Calculated properties

According to r²SCAN+D4, 2H-Se$_2$W has a highest phonon at Γ with LO-TO splitting of 310 cm⁻¹.